DFT results

Compound; Symmetry; System; Functional; Remark; Result
ordered Ba2Sb0.25P0.75; Amm2, orthorhombic; -; TM; doubtful: it includes the strain energy of another functional's geometry; energy of mixing from Ba2Sb and Ba2P in the I4/mmm structure 17.20 meV/atom
CdO8Sn3Zn; Cm, monoclinic; uniaxial strain ε = +1.5% along [010]; DFT (PBEsol); without LO-TO splitting; top optical phonon 644 cm⁻¹
AlLa2Zn3; Cm, monoclinic; -; HISS; -; calculated band gap 0.00 eV
YLiSTe; R-3m; -; DFT (PBEsol); without LO-TO splitting; top optical phonon 315 cm⁻¹
GeSi5; P3m1; -2.25% biaxial strain in the (0001) plane; SCAN+rVV10; -; volume 19.5 Å³ per atom
CoGeV; P63/mmc, hexagonal; -; PET-OMAD-S (machine-learned potential); -; volume 12.1 Å³ per atom
CaSnTe2; P4/mmm, tetragonal; -; DFT (PBEsol); -; lowest optical phonon at the zone centre (negative if imaginary) 27.99 cm⁻¹
AlAs4In5P2; R3, rhombohedral; -; DFT (PBEsol); -; bulk modulus 62 GPa
F3IZn2; Cm, monoclinic; -; r²SCAN+D3(BJ); without LO-TO splitting; top optical phonon 487 cm⁻¹
AsGeHf; P4/nmm, tetragonal; -; DFT (PBEsol); -; "lowest optical phonon at the zone centre (negative if imaginary) 79.45 cm⁻¹; resistivity from phonons at 300 K (in the basal plane) 13.61 μΩ cm; resistivity from phonons at 300 K (along c) 67.24 μΩ cm; electron-phonon coupling constant λ 0.462; electrons' mean free path at 300 K 8.850 nm"
Al2AsGaP2; P3m1, trigonal; uniaxial strain ε = +1% along [11-20]; DFT (PBEsol); -; "lowest optical phonon at the zone centre (negative if imaginary) 66.54 cm⁻¹; mean lattice thermal conductivity at 300 K 37.01 W/(m K); lattice thermal conductivity across the c axis at 300 K 41.52 W/(m K); lattice thermal conductivity along the c axis at 300 K 28.00 W/(m K); mean lattice thermal conductivity at 300 K with a single isotope of each element 37.50 W/(m K)"
LiYS2; I-42d; -; HISS; -; calculated band gap 4.35 eV